{"formula": "Li6MgI8", "sg": "#225", "xc": "diffusion Monte Carlo on cohesion (with LDA's fixed nodes)", "DMC cohesive energy [eV atom⁻¹]": 2.845}
{"formula": "Y2CTe", "sg": "R-3m", "xc": "the RPA on the bulk modulus (on r²SCAN's orbitals)", "random phase approximation (RPA) bulk modulus B [GPa]": 86}
{"formula": "Hg3TeSe2", "sg": "#9", "xc": "r²SCAN+rVV10", "volume per atom [Å^3/atom]": 31}
{"formula": "K2AgF4", "sg": "#64", "case": "(131)-oriented surface", "xc": "r²SCAN", "surface energy [J/m2]": 0.3}
{"formula": "full-Heusler Co2TiSn", "xc": "the RPA on formation and cohesion (on r²SCAN's orbitals)", "atomisation energy per atom within the random phase approximation (RPA) [eV atom⁻¹]": 4.45}
{"formula": "rutile SnO2", "xc": "HSE06", "magnetic moment per atom [μB/atom]": 0.0}
{"formula": "Ba5Sb2O2", "sg": "#123", "xc": "r²SCAN+rVV10", "volume per atom [Å^3/atom]": 33}
{"formula": "β-PtO2", "sg": "Pnnm", "xc": "the RPA on formation and cohesion (on r²SCAN's orbitals)", "RPA formation energy [eV atom⁻¹]": -0.52, "atomisation energy per atom within the random phase approximation (RPA) [eV atom⁻¹]": 4.02, "experiment": "PtO2 (phase not stated): formation enthalpy -133.3 kJ/mol"}
{"formula": "Li4Fe7O12", "sg": "P21", "xc": "r²SCAN+U", "formation enthalpy [eV atom⁻¹]": -1.8}
{"formula": "TiGeO4", "sg": "#109", "case": "temperature: 300, carriers: electrons, doping: 19", "xc": "r²SCAN", "effective polar optical phonon energy [meV]": 71, "longitudinal modulus used as AMSET input [GPa]": 405}
{"formula": "YAu3Ga2", "sg": "#12", "xc": "r²SCAN", "bulk modulus B0 [GPa]": 107}
{"formula": "thortveitite-type Mn2As2O7", "xc": "r²SCAN+U", "formation enthalpy [eV atom⁻¹]": -1.8}
{"formula": "Ba3SrI8", "sg": "I4/mmm", "xc": "HSE06", "computed smallest direct band-gap energy Eg,dir [eV]": 4.16}
{"formula": "rhombohedral alite (Ca3SiO5)", "xc": "r²SCAN", "formation enthalpy [eV atom⁻¹]": -3.3, "experiment": "formation enthalpy -700.6 kcal/mol (hatrurite)"}
{"formula": "Ba3In4Bi4", "sg": "#71", "xc": "HSE06 with spin-orbit coupling", "HSE06 band gap reduction due to spin-orbit coupling [eV]": 0.00}
{"formula": "BaSrAl4O8", "sg": "#4", "xc": "diffusion Monte Carlo on cohesion (with LDA's fixed nodes, against r²SCAN)", "DMC correction to E_coh [eV atom⁻¹]": -0.02}